Computed values

trigonal Pb₂CGe in P3m1 was studied in LDA+SOC (remark: doubtful: it includes the strain energy of another functional's geometry), where its formation energy per atom equals 1.13 eV/atom. Within GGA-PBE, monoclinic Mn₃MoO₈ in P2/m ((001) biaxial strain, ε = -1%) is found to have a d_max from Mn to its first coordination shell of 1.967 Å and a lattice strain Δd/d0 of the (001) planes of 1.185 %.